Computed values

zinc-blende GaAs, diffusion of interstitial Si, path: the lowest for long-range travel, charge 0 by r²SCAN (remark: a rival form or path lies close; this method missed its lab check) => pressure derivative of the migration barrier, dE_m/dP -2.5 Å^3, dE_m/dε for in-plane biaxial strain, (001) plane (ε > 0 in tension, min. over orientations) -13 meV/%, highest slope of migration energy vs. tensile biaxial strain in the (001) plane among hop orientations 64 meV/%, smallest signed change in migration barrier per unit tensile strain over all orientations, uniaxial stress along [110] -9 meV/%, max. dE_m/dε over orientations (uniaxial stress ∥ [110], tensile ε > 0) 35 meV/%
MoO₂Cl₂ + HF → MoO(OH)Cl₂F addition transition state in the gas phase, on the singlet potential energy surface by ωB97X-D3(BJ) => breaking hydrogen–fluorine bond distance 1.29 angstrom, H–F Mayer BO (bond being broken) 0.33, Mo···F separation in the nascent bond 2.19 angstrom, Mayer bond order of the forming Mo-F bond 0.43, H···O separation in the nascent bond 1.13 angstrom, Mayer bond order of the forming H-O bond 0.59